Simulation summary

rhombohedral In2GaAlSe6 (space group R3) | MACE-MPA-0 (machine-learned potential) | frequency of the lowest Γ-point optical mode (negative values denote imaginary frequencies) 31.58 cm-1
trigonal Ge2Al2Te5 (space group P-3m1), ε_biax = +1.2% in the (0001) plane | DFT-LDA (remark: doubtful) | density of electronic states g(E) within roughly 0.2 eV on either side of the Fermi level 0.137 states/eV per atom
hexagonal ordered Na0.5Li0.5S (space group P6_3/mmc), (0001)-plane biaxial strain: +2.25%, cell clamped out of plane | DFT (PBE) | average nearest-neighbour interatomic distance 2.477 Å | smallest first-neighbour distance of lithium 2.692 Å | maximum distance from Li to its first-shell neighbors 2.692 Å
Pb2NbTiO6 (space group P4/mmm), +3.6% biaxial strain in the (110) plane | MS2 | calculated energy band gap 0.00 eV